DFT results

crystal, case, method, remark, shortest Pd–Pd bond length [Å], maximum Pd–Pd bond length [Å], d(Pd–O_ads) [Å]
bare Pd(111) surface, "surface Pd atom (bonded to 9 Pd, and to O of the adsorbate; level with the adsorbate-free surface's top heavy atom; one of 3 alike) beside the adsorbed product of the step H2O → OH* + H* (H2O dissociates at a bond to H), surface coverage 0.95 nm⁻²", r2SCAN+rVV10, the product may have lower forms, 2.69, 2.90, 2.16